Calculated properties

Ca2In3Ge2 in Cmmm; r²SCAN; elastic constant (C44): 14.6 GPa; elastic constant (C55): 30.9 GPa; elastic constant (C66): 8.9 GPa
La2Pt4Al5 in Fmmm; r²SCAN; colour CIELAB (L*): 77; colour CIELAB (a*): -1; colour CIELAB (b*): 6; colour CIELAB (C*): 7
CaTiO3 in Cmcm; r²SCAN; density: 4.04 g/cm³; vs experiment: CaTiO3 (perovskite, Pnma): density = 3.98 g/cm³
Sc₃CoNi in Pmmn; r²SCAN; elastic constant (C44): 22.0 GPa; elastic constant (C55): 21.2 GPa; elastic constant (C66): 44.7 GPa
BaF₃ in Pmmn; HSE; calculated band gap: 3.76 eV
Na₂AgNpO₆ in C2/m; r2SCAN + SOC (remark: Its Ag is formally divalent, but has no moment here. Opposed spins weren't tried, and may lie lower and have a far wider gap, so this state and its values may be false); valence spin splitting: 0.00 meV; valence spin splitting coefficient α: 0.00 eV Å; conduction spin splitting: 0.00 meV; conduction spin splitting coefficient α: 0.00 eV Å
La₄Mg₃Rh₂ in P2/m; r²SCAN; permittivity at 633 nm (ε1): -4.7; permittivity at 633 nm (ε2): 18
Ba₂Zn₃In₂ in C2/m; r²SCAN; resistivity times mean free path along worst axis: 45.8 ×10⁻¹⁶ Ω m²
CaPd₆Sb in P4/mmm; r²SCAN (remark: metallic, and in good metals electrons carry most of the heat); bulk over shear modulus: 2.94; longitudinal sound speed: 4.35 km/s; transverse sound speed: 2.11 km/s; mean sound speed: 2.37 km/s; Debye temperature: 276 K; minimum lattice thermal conductivity: 0.73 W/(m K)
CoRh₂Ir₂ in Immm; r²SCAN; mean Bader basin volume (Co): 9.6 Å³; mean Bader basin volume (Rh): 13.3 Å³; mean Bader basin volume (Ir): 15.4 Å³
MgCoFe₂Ti₃(PO₄)₆ in P1; r2SCAN+U shifted to the HSE06 gap; refractive index at 589 nm (at 33° from b): 1.63; refractive index at 589 nm (at 48° from a): 1.76; refractive index at 589 nm (at 57° from c): 1.78
Ti₂RhSi₂ in C2/m; r²SCAN; nearest neighbours (Rh–Si): 2.30 Å; nearest neighbours (Ti–Si): 2.59 Å
Er₂ReC₂ in Pnma; r²SCAN; shear modulus: 84.4 GPa; Young's modulus: 210 GPa; Poisson ratio: 0.24; density: 11.3 g/cm³; hydrostatic bulk modulus: 137 GPa; universal anisotropy index: 0.30
C₂₄H₁₀F₁₀Hg in P-1; r2SCAN+rVV10; electron mass (at 12° from a): 2.9 m_e; electron mass (at 12° from the normal to the ac plane): 8.9 m_e
Ce3NpO8 in R-3m; r²SCAN; site moments (Np): 2.59 μB
CsNaHfF₆ in P-31c; r²SCAN; mean electron effective mass: 0.59 m_e
V₄RuRh₄ in I4/mmm; r²SCAN; states at the Fermi level per eV per atom of its element (V 3d): 1.28; states at the Fermi level per eV per atom of its element (Ru 4d): 0.46; states at the Fermi level per eV per atom of its element (Rh 4d): 0.44
BaInVF6 in P3m1; r2SCAN+U; electron density of states mass: 10 m_e; effective density of conduction states at 300 K: 8.4e+20 per cm³; distance to the next conduction band of its spin: 1.93 eV; distance to the conduction bottom of the other spin: 1.17 eV; hole mass: 5.1 m_e; hole density of states mass: 8.3 m_e
Sn2TaNbSe4 in P-6m2; r²SCAN; field gradient Vzz (Nb): -4.65 ×10²¹ V/m²; field gradient's asymmetry (Nb): 0.00; quadrupole coupling size (Nb): 36.0 MHz; highest NQR line (Nb): 6.00 MHz
Ni₂Sb in P4/nmm; r²SCAN; nearest neighbours (Ni–Ni): 2.54 Å; nearest neighbours (Ni–Sb): 2.55 Å
CaYAuSe₃ in Cmcm; r²SCAN; mean Bader charge (Ca): 1.54 e; mean Bader charge (Y): 1.96 e; mean Bader charge (Au): -0.29 e; mean Bader charge (Se): -1.07 e
K₂Cu₂UTe₄ in C2/m; r2SCAN+rVV10; states at the Fermi level: 0.27 per eV per atom
TiVCP in P-3m1; r²SCAN; colour CIELAB (L*): 77; colour CIELAB (a*): -2; colour CIELAB (b*): 9; colour CIELAB (C*): 9
UIrGe in Pnma; r²SCAN (remark: metallic, and in good metals electrons carry most of the heat); bulk over shear modulus: 2.88; longitudinal sound speed: 3.93 km/s; transverse sound speed: 1.92 km/s; mean sound speed: 2.15 km/s; Debye temperature: 240 K; minimum lattice thermal conductivity: 0.61 W/(m K)